First-principles data

At the v2-sregTM level, TaNbMn2Cr2 (Imm2) shows an average DOS within approximately ±0.2 eV of the Fermi level of 1.084 states/eV per atom, a DOS spin polarization near EF of 22.45 % and a largest on-site spin moment of 1.368 Bohr magnetons.

According to LDA, Sc2SeTe2 (R-3m) has an average DOS within approximately ±0.2 eV of the Fermi level of 0.172 states/eV per atom.

According to rev-vdW-DF2, epsilon-TaN (P-62m) has an average DOS within approximately ±0.2 eV of the Fermi level of 0.094 states/eV per atom.

At the r2SCAN-L level, RhCo6Pt (P4/mmm) shows an average DOS within approximately ±0.2 eV of the Fermi level of 1.119 states/eV per atom, a DOS spin polarization near EF of -66.27 % and a largest on-site spin moment of 1.842 Bohr magnetons.

At the optB86b-vdW level, Zr5Te4 (I4/m) ((001)-plane biaxial strain: -1.5%) shows an average DOS within approximately ±0.2 eV of the Fermi level of 0.597 states/eV per atom.

According to r²SCAN, Mg7Sn (Fm-3m) ((001)-plane biaxial strain: +3%) has an average DOS within approximately ±0.2 eV of the Fermi level of 0.382 states/eV per atom, an E_strained − E_unstrained of 6.955 meV per atom and an average in-plane normal stress (+ tensile, − compressive) of 1.285 GPa.

According to HSE06, BaHfPd2Sb2 (P-3m1) has an average DOS within approximately ±0.2 eV of the Fermi level of 0.229 states/eV per atom.

According to HSE06, Cu3Ga (Fm-3m) has an average DOS within approximately ±0.2 eV of the Fermi level of 0.220 states/eV per atom and a Fermi velocity averaged over the Fermi surface of 14.40 10⁵ m/s.

According to PBEsol, VNi2Ge (I4/mmm) has an average DOS within approximately ±0.2 eV of the Fermi level of 1.116 states/eV per atom, a Fermi velocity averaged over the Fermi surface of 1.743 10⁵ m/s, a DOS spin polarization near EF of 32.29 % and a largest on-site spin moment of 0.550 Bohr magnetons.

At the PBEsol level, Ba4RhAg3 (R-3m) shows an average DOS within approximately ±0.2 eV of the Fermi level of 0.555 states/eV per atom, a Hill-averaged shear modulus GH of 11.40 GPa, a polycrystalline Young's modulus (Hill) of 30.63 GPa, an elastic constant C11 of 45.38 GPa, an elastic constant C12 of 28.74 GPa and an elastic constant C13 of 22.01 GPa.

At the HSE12s level, TaPd2In (P4/mmm) shows an average DOS within approximately ±0.2 eV of the Fermi level of 0.515 states/eV per atom and a Fermi velocity averaged over the Fermi surface of 4.483 10⁵ m/s.

At the N12 level, Sc4Ir2Mg (R-3m) shows an average DOS within approximately ±0.2 eV of the Fermi level of 0.892 states/eV per atom.

According to rev-vdW-DF2, CdGeSe (P3m1) has an average DOS within approximately ±0.2 eV of the Fermi level of 0.309 states/eV per atom and a Fermi velocity averaged over the Fermi surface of 6.494 10⁵ m/s.

According to BLYP, Zr2W2N3 (C2/m) (-0.8% uniaxial strain along [100]) has an average DOS within approximately ±0.2 eV of the Fermi level of 0.260 states/eV per atom.

At the LDA level, FeCoPd6 (P4/mmm) (P = 10 GPa) shows an average DOS within approximately ±0.2 eV of the Fermi level of 1.398 states/eV per atom, a DOS spin polarization near EF of -58.47 % and a largest on-site spin moment of 3.036 Bohr magnetons.

According to revTPSS, ScAuSn (P-62m) has an average DOS within approximately ±0.2 eV of the Fermi level of 0.552 states/eV per atom.

At the r²SCAN level, CdRuGa (Cmcm) shows an average DOS within approximately ±0.2 eV of the Fermi level of 0.351 states/eV per atom.

At the LDA level, Hf2Sn (I4/mcm) (remark: doubtful) shows an average DOS within approximately ±0.2 eV of the Fermi level of 0.365 states/eV per atom.

At the r²SCAN level, LaLu5IrSe2 (Amm2) shows an average DOS within approximately ±0.2 eV of the Fermi level of 0.705 states/eV per atom.

At the BEEF-vdW level, Y2Ni3SnGe4 (P-4m2) shows an average DOS within approximately ±0.2 eV of the Fermi level of 0.334 states/eV per atom.

According to SCAN+rVV10, RhPdP (P4/nmm) (same cell size and shape as RhPdAs) has an average DOS within approximately ±0.2 eV of the Fermi level of 0.181 states/eV per atom.

According to r²SCAN, HfTi3C2N2 (R-3m) has an average DOS within approximately ±0.2 eV of the Fermi level of 0.319 states/eV per atom, a Hill-averaged shear modulus GH of 197.4 GPa, a polycrystalline Young's modulus (Hill) of 476.0 GPa, an elastic constant C11 of 531.8 GPa, an elastic constant C12 of 137.7 GPa and an elastic constant C13 of 140.7 GPa.

At the PBEsol level, MnRuSi2 (P21) shows an average DOS within approximately ±0.2 eV of the Fermi level of 0.624 states/eV per atom, a DOS spin polarization near EF of -37.15 % and a largest on-site spin moment of 0.859 Bohr magnetons.

According to r²SCAN, CuNb (Pm-3m) has an average DOS within approximately ±0.2 eV of the Fermi level of 0.576 states/eV per atom and a Fermi velocity averaged over the Fermi surface of 4.043 10⁵ m/s.